DFT results

Task: estimate the DFT (PBEsol) result for the band of the bend of OH bonded to Si (mixed with the Si-O stretch of OH bonded to Si; motion of the slab's own bonds; the higher in wavenumber of 2 such; 2 modes per cell) at the reacting site after the step O-SiMe3* + MoO2Cl2 → O-MoO2Cl* + SiMe3Cl (earlier: SiMe3(NMe2) binds at O-H and loses NMe2 as HNMe2) on OH-terminated α-cristobalite SiO2(101) with 4.9 single Si-OH groups per nm² (cell area 1.6 nm²) (remark: not checked against measurements; the product may have lower forms; rough, from few k-points).
Answer: infrared intensity per cell, sum of the two in-plane polarizations 150 km/mol